Simulation summary

Q: What does r2SCAN give for an O atom (bonded to 1 In and 2 Ga; 3.11 Å from the defect) at interstitial H (charge -1; as H on metal; nearest metals Ga at 1.6 Å, In at 2.3 Å, In at 2.9 Å, In at 3.5 Å and In at 3.6 Å) in amorphous In-Ga mixed oxide with a molar In-to-Ga ratio of 2:1 (remark: not checked against measurements; a learned potential made the glass; usually not the lowest form at this charge; includes a lasting rearrangement of the glass; without the cell's charged background, about 0.2 eV higher per unit of positive charge; with the core hole its sign may differ)?
A: The ΔE<sub>B</sub>(O 1s, initial state) with respect to the pristine-film O average is -0.03 eV and the initial-state O 1s core-level binding energy shift relative to the same atom in the defect-free structure is 0.23 eV.

Task: estimate the ωB97M-V/SMD//B3LYP-D4 result for third intermediate, H<sub>3</sub>PO<sub>4</sub>(aq) cleavage of Hf-O in Hf(OH)<sub>3</sub>-OHf(OH)<sub>3</sub> (cluster model of HfO<sub>2</sub>) (1 further explicit water, etchant at 1 mol/L, a path on which the metal first binds the new group; at this point: with the bond whole and a new group other than water on the metal).
Answer: Hf-O Wiberg bond order (bond to the leaving group) 0.52, IAO charge on the central Hf atom 1.74 e and charge of the departing O atom in the intrinsic atomic orbital basis -0.78 e

Q: What does BEEF-vdW on rev-vdW-DF2 geometries give for an ordered monolayer of the carboxylic acid C7H6O2 (R-COOH → RCOO* + ½ H2, R = phenyl) on Cu(110) (clean surface) (remark: not checked against measurements; a thicker slab binds a little more weakly; a small difference, which magnifies errors)?
A: The incremental reaction energy per added molecule (3.19 → 3.72 nm⁻², negative if exothermic) is -3.5 eV and the incremental reaction energy per added molecule (3.72 → 4.46 nm⁻², negative if exothermic) is -1.1 eV.

Q: What does r2SCAN+rVV10 on rev-vdW-DF2 geometries give for an ordered monolayer of the carboxylic acid C9H18O2 (R-COOH → RCOO* + ½ H2, R = octyl) on bare CoSi2(111), ending in a Si-Co-Si trilayer (3.28 molecules per nm², 2 per cell) (remark: this kind of calculation missed its lab check; such changes were mostly too negative)?
A: The WF shift vs. uncoated substrate is -2.40 eV.

Task: estimate the r2SCAN result for In_Al near the a-Al<sub>2</sub>O<sub>3</sub>/a-In<sub>3</sub>GaZn<sub>2</sub>O<sub>8</sub> interface (0.4 Å into the amorphous In3GaZn2O8 from interface 1, at a site bonded to 5 O) (remark: one site in one model; shallow levels aren't counted).
Answer: stable charge q between the valence and conduction band edges of a-In<sub>3</sub>GaZn<sub>2</sub>O<sub>8</sub> 0.00 e

Q: What does r2SCAN give for an O atom (bonded to 1 In and 3 Zn; 3.57 Å from the defect) at interstitial H (charge -1; as a hydroxyl; nearest metals Zn at 2.4 Å, Zn at 2.9 Å, In at 2.9 Å, Zn at 2.9 Å and In at 3.0 Å) in amorphous In-Zn mixed oxide with a molar In-to-Zn ratio of 1:3 (remark: such values missed their lab check; a learned potential made the glass; it may ionize in a larger cell; metals trap two of the electrons, and in HSE06 such forms are almost never as stable as charge +1; includes a lasting rearrangement of the glass)?
A: The ¹⁷O quadrupolar coupling constant C_Q is -1.70 MHz and the EFG tensor asymmetry is 0.65.

Task: estimate the r2SCAN result for a Ga atom (bonded to 4 O; 3.96 Å from the defect) at interstitial H (charge +1; as a hydroxyl; nearest metals Zn at 2.2 Å, Zn at 2.4 Å, In at 2.6 Å, Zn at 2.6 Å and Ga at 2.9 Å) in a-In–Ga–Zn–O with cation ratio In:Ga:Zn = 1:3:2 (remark: not checked against measurements; a learned potential made the glass; without the cell's charged background, about 0.2 eV higher per unit of positive charge; with the core hole its sign may differ).
Answer: ΔE<sub>B</sub>(Ga 1s, initial state) with respect to the pristine-film Ga average 0.24 eV and initial-state Ga 1s core-level binding energy shift relative to the same atom in the defect-free structure 0.11 eV

Task: estimate the r2SCAN on r2SCAN+rVV10 geometries result for a surface O atom (bonded to 3 Zn, and to Sn of the adsorbate; level with the adsorbate-free surface's top heavy atom) beside the adsorbed product of the step O-H* + SnMe4 → O-SnMe3* + CH4 on hydroxylated w-ZnO(0001) with a bridging OH coverage of 5.6 nm⁻² (coverage 0.92 per nm²) (remark: the slab has an unscreened polarization field; the product may have lower forms).
Answer: ground-state Bader charge of O -1.27 e and Bader charge on O in the core-hole state, including the charge of the hole -0.81 e